* Nb8In [I4/mmm, #139], (100) face, 19.7 Å thick film: HSE06 calculated electronic band gap 0.0 eV